Computed values

compound	symmetry	system	theory	remark	result
tetragonal CuNiP<sub>2</sub>Sr	#119	(100) surface plane, 8.0 Å thick film	HSE06	-	density of states within about 0.2 eV of the Fermi level 0.400 states/eV per atom
Ti3Nb	Amm2	-	HSE06	-	density of states within about 0.2 eV of the Fermi level 1.041 states/eV per atom; mean Fermi velocity 3.802 10⁵ m/s
cubic GaMnNiRu	#216	(110) surface plane, 4.1 Å thick film	PBEsol+SOC	-	density of states within about 0.2 eV of the Fermi level 1.077 states/eV per atom; largest spin moment on one atom 3.512 μB; largest orbital moment on one atom, in size 0.052 μB
trigonal Ni<sub>3</sub>TiZn<sub>2</sub>	#164	(10-10) surface plane, 3.5 Å thick film	r2SCAN+rVV10	-	density of states within about 0.2 eV of the Fermi level 0.501 states/eV per atom
orthorhombic AuLa<sub>2</sub>Rh<sub>2</sub>	#65	-	HISS	-	density of states within about 0.2 eV of the Fermi level 0.420 states/eV per atom
tetragonal CaNRh	#123	(110) surface plane, 12.6 Å thick film	GGA-PBEsol	-	density of states within about 0.2 eV of the Fermi level 0.407 states/eV per atom
AuCaSb	-	(10-10)-oriented slab, roughly 8 Å in thickness, outermost Au sites occupied by Hg	GGA-PBEsol	-	density of states within about 0.2 eV of the Fermi level 0.591 states/eV per atom
Zr2O	Pnnm	(110) surface, 11.4 Å film	r2SCAN+D3(BJ)-ATM	-	density of states within about 0.2 eV of the Fermi level 0.671 states/eV per atom
YScMn<sub>2</sub>CSi<sub>2</sub>	Cm	(010) surface plane, 5.5 Å thick layer	HSE06	-	density of states within about 0.2 eV of the Fermi level 0.383 states/eV per atom; spin polarisation near the Fermi level 10.50 %; largest spin moment on one atom 3.294 μB
hexagonal AuMn<sub>4</sub>N<sub>2</sub>Ni	#187	(11-20) surface plane, 7.0 Å thick film	GGA-PBEsol	-	density of states within about 0.2 eV of the Fermi level 0.823 states/eV per atom; spin polarisation near the Fermi level -25.32 %; largest spin moment on one atom 2.730 μB
Ti5Si	Cmmm	-	r2SCAN+rVV10	-	density of states within about 0.2 eV of the Fermi level 0.978 states/eV per atom
O3-NaS<sub>2</sub>Ti	#166	-	r²SCAN	-	density of states within about 0.2 eV of the Fermi level 0.680 states/eV per atom; mean Fermi velocity 2.954 10⁵ m/s
tetragonal Au<sub>5</sub>Cu<sub>4</sub>Mg	#123	-	r²SCAN	-	density of states within about 0.2 eV of the Fermi level 0.293 states/eV per atom
tetragonal Ga<sub>2</sub>PdSc<sub>3</sub>	#123	(101) surface plane, 12.6 Å thick film	HSE06	-	density of states within about 0.2 eV of the Fermi level 0.432 states/eV per atom
LaIrSn3	-	(100) film, about 10 Å thick (on the ordered crystal's own axes), with Ge for the outermost Sn	r²SCAN	-	density of states within about 0.2 eV of the Fermi level 0.498 states/eV per atom
Ti3Nb2	I4/mmm	-	rev-vdW-DF2	-	density of states within about 0.2 eV of the Fermi level 1.718 states/eV per atom
rhombohedral Ni<sub>3</sub>Pd	#166	(10-10) surface plane, 3.7 Å thick film	PBEsol+SOC	-	density of states within about 0.2 eV of the Fermi level 1.931 states/eV per atom; largest spin moment on one atom 0.841 μB; largest orbital moment on one atom, in size 0.097 μB
monoclinic Ge<sub>4</sub>Hf<sub>4</sub>Ni	#12	(110) surface plane, 13.8 Å thick film	r²SCAN	-	density of states within about 0.2 eV of the Fermi level 0.570 states/eV per atom
tetragonal AsCaPPd<sub>2</sub>	#107	-	GGA-PBEsol	-	density of states within about 0.2 eV of the Fermi level 0.367 states/eV per atom; shear modulus (Hill average) 40.09 GPa; Young's modulus (Hill average) 107.5 GPa; elastic constant C11 173.0 GPa; elastic constant C12 57.63 GPa; elastic constant C13 94.80 GPa
Sc2SbSe	P-6m2	-	rev-vdW-DF2	-	density of states within about 0.2 eV of the Fermi level 0.487 states/eV per atom; mean Fermi velocity 3.974 10⁵ m/s
InScSr	-	(100)-oriented slab, ~7 Å thick, indexed on the ordered crystal's axes	HSE06	-	density of states within about 0.2 eV of the Fermi level 0.681 states/eV per atom
Ta5Mo4Pt	P4/mmm	(110) surface, 9.1 Å film	GGA-PBEsol	doubtful	density of states within about 0.2 eV of the Fermi level 0.742 states/eV per atom
InZnZr<sub>2</sub>	-	(100)-oriented slab, film thickness ca. 11 Å, Miller indices {110} in the underlying tetragonal lattice, Cd substitution at the outermost In positions	HSE06	-	density of states within about 0.2 eV of the Fermi level 0.930 states/eV per atom
triclinic In<sub>2</sub>Sb<sub>2</sub>Se<sub>3</sub>Te<sub>3</sub>	#1	freestanding sheet, 1 layer thick	HSE06+D3(BJ)	-	density of states within about 0.2 eV of the Fermi level 0.269 states/eV per atom